Simulation summary

Calculations on interstitial Cu in amorphous Y$_{2}$Si$_{2}$O$_{7}$ (charge 0 e, most stable site in each amorphous cell, cell-averaged) with r²SCAN (remark: a learned potential made the glass; charge or spin leaves the guest in some cells) yield a Bader charge of Cu of 0.39 e.
With r²SCAN, we obtain for Cu interstitial migration in IrSi (iridium monosilicide) [Pnma] (cell setting with b < a < c) a Bader charge of Cu (at the transition state) of -0.02 e, a magnetic moment of Cu (at the transition state) of 0 μB, a relaxation volume (at the transition state) of 12.6 Å³, a shortest Cu-Si distance (at the transition state) of 2.17 Å and a shortest Cu-Ir distance (at the transition state) of 2.43 Å.